Calculated properties

formula, symmetry, theory, result
GaMg₅Sn, P4/mmm, r²SCAN, Ga-4s N(EF) per eV per Ga atom 0.055; Ga-4p N(EF) per eV per Ga atom 0.14; Sn-5s N(EF) per eV per Sn atom 0.031; Sn-5p N(EF) per eV per Sn atom 0.17
Cu8SeS5, F-43m, r²SCAN, Cu-3d N(EF) per eV per Cu atom 0.22; Se-4p N(EF) per eV per Se atom 0.19; S-3p N(EF) per eV per S atom 0.31
CuPd₂Sc, P4/mmm, r²SCAN, Sc-3d N(EF) per eV per Sc atom 0.17; Pd-4d N(EF) per eV per Pd atom 0.075; Cu-3d N(EF) per eV per Cu atom 0.081
Al₃AuCuNiZr₃, P6̄, r²SCAN, Zr-4d N(EF) per eV per Zr atom 0.72; Ni-3d N(EF) per eV per Ni atom 0.20; Cu-3d N(EF) per eV per Cu atom 0.14; Au-5d N(EF) per eV per Au atom 0.12; Al-3p N(EF) per eV per Al atom 0.19
CGaY₃, Imma, r²SCAN, Y-4d N(EF) per eV per Y atom 0.085; Ga-4s N(EF) per eV per Ga atom 0.002; Ga-4p N(EF) per eV per Ga atom 0.058; C-2p N(EF) per eV per C atom 0.010
HfInS₂, R3m, r²SCAN, In-5s N(EF) per eV per In atom 0.090; In-5p N(EF) per eV per In atom 0.54; Hf-5d N(EF) per eV per Hf atom 0.73; S-3p N(EF) per eV per S atom 0.10
ZrTiCr2Fe2, Cm, r²SCAN, Zr-4d N(EF) per eV per Zr atom 0.46; Ti-3d N(EF) per eV per Ti atom 0.48; Cr-3d N(EF) per eV per Cr atom 0.64; Fe-3d N(EF) per eV per Fe atom 0.42
FePt₂Zr, P4/mmm, r²SCAN, Zr-4d N(EF) per eV per Zr atom 0.30; Fe-3d N(EF) per eV per Fe atom 0.61; Pt-5d N(EF) per eV per Pt atom 0.17